r2SCAN run on orthorhombic tritantalum pentanitride, (110) face finished: γ_surf = 1.2 J/m2
r2SCAN run on CaAgPO4 (Cmcm) finished: volume = 13 Å³ per atom